First-principles data

Crystal	Functional	Remark	Segregation energy relative to the most stable site in bulk Al (negative = favourable) [eV]
Cu migration along the Σ9 (221)[1-10] symmetrical tilt grain boundary in fcc Al	r²SCAN	this method missed its lab check	-0.35